{"compound": "CsAg2NbBr8", "space_group": "P-1", "method": "r2SCAN+rVV10 shifted to the HSE06 gap", "calculated absorption onset relative to the band gap [eV]": 0.00, "direct absorption edge (α = 10 μm⁻¹) [eV]": 1.93, "optical absorption coefficient for vertical transitions at a wavelength of 589 nm [per μm]": 19, "theoretical maximum power conversion efficiency of a 0.5 μm thick solar cell from direct absorption [%]": 25.0}